formula, system, theory, remark, result
distorted cubic TaN(100) without adsorbates, "surface Ta atom (bonded to 5 N, and to N of the adsorbate; 0.6 Å below the adsorbate-free surface's top heavy atom) beside intact adsorbed NH3, adsorbed at a surface density of 0.65 × 10¹⁴ per cm²", RPBE ΔSCF on r2SCAN+rVV10 geometries, "its lab check passed, but had no case like this; the thin slab distorts; the surface is metastable, as it has a lower form; the slab is probably too thin, so it may be 0.4 eV off; its calibration, in a metal, may not carry over", "Ta 4f7/2 BE (vs. EF, one-point calibration to experiment) 23.75 eV"
bare (110)-oriented tantalum surface, "surface Ta atom (bonded to 10 Ta, and to 2 Cl of the adsorbate; 0.1 Å above the adsorbate-free surface's top heavy atom) beside reacted Si2Cl6 (split into ClSi (on Ta), 5 × Cl (on Ta) and Si (on Ta)), adsorbed at a surface density of 0.81 × 10¹⁴ per cm²", PBEsol ΔSCF on r2SCAN+rVV10 geometries, "its lab check passed, but had no case like this; other products may be lower", "Ta 4f7/2 BE (vs. EF, one-point calibration to experiment) 22.16 eV; XPS chemical shift of Ta 4f7/2 from the substrate component 0.59 eV"
clean (-111) face of HfO₂ in the monoclinic phase, "Ta atom (in F4Ta; bonded to 4 F, and to 3 O of the surface) of reacted TaF5 (split into F4Ta (on Hf and O) and F (on Hf)), adsorbed at a surface density of 0.76 × 10¹⁴ per cm²", r2SCAN ΔSCF on r2SCAN+rVV10 geometries, "its lab check passed, but had no case like this; its calibration, in a metal, may not carry over; other products may be lower; less sure for a transition metal in a compound", "EB(Ta 4f7/2) (adsorbate-free surface E_vac = 0, calibrated to one experimental line) 32.53 eV"